Calculated properties

formula & symmetry & functional & result \\
\hline
bismuth niobium oxide (BiNb2O6) & C2/m, monoclinic & r2SCAN & formation enthalpy -2.41 eV per atom \\
MgTa2S4 & Imm2 & r2SCAN & pressure derivative of the band gap 7.0 meV/GPa; computed V(dE_g/dV) -0.68 eV; computed dE_g^dir/d ln V -0.39 eV; bulk modulus B 98.3 GPa \\